r²SCAN+D3(BJ)-ATM run on MgCdSSe (space group Cm), Na substituting for Mg (next to 1 S and 3 Se), 1 in 8 (remark: doubtful: it includes the strain energy of another functional's geometry) finished: substitutional energy = 2.32 eV
HSE03 run on barium silver bismuth arsenide BaAg₂BiAs (space group P4/nmm), Rb_Ba center, on 1 of 8 sublattice sites finished: density of states within about 0.4 eV of the Fermi energy = 0.244 states/eV per atom
hybrid DFT (HSE06) run on (001) AsAu₂RbS₄ surface (space group I222), 8.6 Å slab finished: electron affinity (EA) = 3.42 eV
DFT (r2SCAN) run on LiLuTe2 (space group R-3m), (11-20) surface, 18.9 Å film finished: electron affinity (EA) = 3.61 eV
DFT (r2SCAN) run on AgNO3 (space group P21212), Na substituting for Ag, 1 in 8 finished: theoretical width of the largest electronic gap close to E_F = 2.581 eV, theoretical HOMO-LUMO energy gap ΔE_HL = 2.581 eV
r²SCAN+rVV10 run on HfS₄Se₂Sn₂ (space group C2/m) (remark: doubtful) finished: orientationally averaged effective hole mass (harmonic average) = 0.517 m_e
WC run on Sr-Ca compound Sr₃Ca₄ (space group I4/mmm) finished: ΔH_f = 0.00 eV atom⁻¹
GAM run on (100) CaCl₂Cs₂I₂ surface (space group I4/mmm), 8.1 Å slab (remark: doubtful: it includes the strain energy of another functional's geometry) finished: γ_surf = 0.20 J m⁻²
MACE-MPA-0 (machine-learned potential) run on titanium molybdenum nitride Ti₅MoN₆ (space group I4/mmm) finished: transverse sound velocity v_t of the polycrystalline aggregate = 4.849 km/s, elastic Debye temperature θ_D = 707.4 K
r²SCAN+SOC run on Co2FeAl (space group Fm-3m), Ru substituting for Co, 25% Ru finished: density of states within about 0.4 eV of the Fermi energy = 0.449 states/eV per atom, net spin magnetization integrated over the cell = 9.401 μ_B, largest local magnetic moment (spin contribution) = 2.971 μ_B, maximum absolute local orbital moment = 0.046 μ_B
DFT (r2SCAN) run on Zr8C4O (space group P-4m2), neutral O interstitial, 26-atom cell, from the pure elements finished: formation enthalpy = -5.81 eV
DFT (r2SCAN) run on RbSrCl2Br (space group P4/mbm) (remark: doubtful) finished: orientationally averaged effective hole mass (harmonic average) = 1.870 m_e
hybrid DFT (HSE06) run on zirconium molybdenum tungsten oxide Zr₂MoW₃O₁₆ (space group P1) finished: theoretical energy band gap = 4.57 eV
optB88-vdW run on iridium nickel germanide IrNi₃Ge₂ (space group Pmc2₁), V_Ni⁰ center (4-fold site), 24-atom supercell finished: density of states within about 0.4 eV of the Fermi energy = 0.437 states/eV per atom
DFT-PBEsol run on La2Ru2Ga2C (space group C2/m), (010) surface, 10.6 Å film finished: γ_surf = 1.70 J m⁻²
DFT (r2SCAN) run on Ru-Ir compound RuIr₄ (space group I4/m) finished: volume per atom = 14.1 Å3/atom
r²SCAN+SOC run on lithium silver bismuth selenide LiAgBi₂Se₄ (space group P2/m), Ag_Bi⁰ center (site 1 of 2), 32 atoms per supercell, pure elements as reference (remark: doubtful: it includes the strain energy of another functional's geometry) finished: formation enthalpy = 1.10 eV
PET-OMat-S (machine-learned potential) run on Cd₃MgSTe₅Zn₂ (space group Cm) finished: transverse sound velocity v_t of the polycrystalline aggregate = 1.738 km/s, elastic Debye temperature θ_D = 182.9 K
hybrid DFT (HSE06) run on δ-Pd2Al3 (space group P-3m1), Ir substituting for Al (6-fold site), 1 in 18 finished: substitutional energy = 2.77 eV
r²SCAN+rVV10+SOC run on MgPb2I6 (space group C2/m) (remark: doubtful: it includes the strain energy of another functional's geometry) finished: ΔH_f = -1.09 eV atom⁻¹
DFT (LDA) run on Ge₈SSe₃Te₄ (space group Pm), V_Ge⁰ center (site 5 of 8), 32-atom supercell finished: theoretical width of the largest electronic gap close to E_F = 0.601 eV, theoretical HOMO-LUMO energy gap ΔE_HL = 0.000 eV
DFT (LDA) run on BiC₂Sc₄ (space group R3̄m) (remark: doubtful: it includes the strain energy of another functional's geometry) finished: ΔH_f = -0.59 eV atom⁻¹
r²SCAN+rVV10 run on Mn-Fe-Pt-Ni compound MnFe₂PtNi₄ (space group Amm2) finished: volume per atom = 11.9 Å3/atom
DFT-PBEsol run on iron boride Fe₃B₂ (space group P4/mbm), (101) surface, 3.8 Å slab finished: density of states within about 0.2 eV of the Fermi energy = 0.915 states/eV per atom, spin polarization near the Fermi level = -34.48 %, largest local magnetic moment (spin contribution) = 2.308 μ_B
TM run on L12 Al₃Ti, Ga_Al center, on 1 of 48 sublattice sites (remark: doubtful: it includes the strain energy of another functional's geometry) finished: substitutional energy = -0.10 eV
hybrid DFT (HSE06) run on (110) wolframite-type MgMoO₄ surface, 3.6 Å slab finished: electron affinity (EA) = 2.78 eV
PET-OMat-S (machine-learned potential) run on tantalum iron germanide TaFeGe (space group P6₃mc) (remark: without LO-TO splitting) finished: highest optical phonon frequency at Γ = 271 cm⁻¹
DFT (r2SCAN) run on Ir2BiAsS2 (space group P21) finished: theoretical energy band gap = 1.10 eV
DFT (r2SCAN) run on Hg₂Se₄TeZn₃ (space group R3m) finished: ΔH_f = -0.52 eV atom⁻¹
DFT (r2SCAN) run on Si4C3Ge (space group Pmn21) finished: a-axis length = 3.203 Å, b = 5.782 Å, cell parameter along the c axis = 10.80 Å, mass density = 3.669 g/cm³, average nearest-neighbor distance = 1.949 Å, closest atom–atom distance = 1.866 Å
DFT (r2SCAN) run on Sc-Pt-In compound Sc₅PtIn₄ (space group P4/mmm) finished: ΔH_f = -0.71 eV atom⁻¹
DFT-PBEsol run on Fe-Co compound Fe₃Co₂ (space group I4/mmm) finished: a-axis length = 2.798 Å, cell parameter along the c axis = 14.08 Å, mass density = 8.601 g/cm³, average nearest-neighbor distance = 2.425 Å, closest atom–atom distance = 2.424 Å